Calculated properties

the reaction CH3CH2OH* → CH3CHOH* + H* on Ru(0001) precovered with 1.9 (Cp) per nm², 1.59 nm² cell | harmonic transition-state theory on r²SCAN+rVV10//rev-vdW-DF2 (remark: the same calculation in rev-vdW-DF2 missed its lab check on clean surfaces' barriers; any barrier to entering the layer is left out) | log10 of the reactive sticking probability at 300 °C, assuming no blocking by the layer -2.2